{"compound": "clean Ti(0001)", "system": "O atom (in OH; bonded to H, and to 3 Ti of the surface) of the adsorbed product of the step H2O → OH* + H* (H2O dissociates at a bond to H), at a coverage of 0.84/nm²", "method": "r2SCAN+rVV10", "remark": "the product may have lower forms", "internuclear distance of the oxygen-hydrogen bond [Å]": 0.96, "smallest r(O–Ti) to a substrate atom [Å]": 2.09, "d_max(O–Ti_surf) [Å]": 2.10, "height along the surface normal, measured from the adsorbate-free slab's topmost heavy atom [Å]": 1.3}
{"compound": "gas-phase dissociative electron attachment e⁻ + PMe2(NEtMe) → PMe(NEtMe) + CH3⁻", "method": "PBE0-D3(BJ)//ωB97X-D3(BJ)", "remark": "not checked against measurements", "thermodynamic threshold energy at 0 K [eV]": 2.93}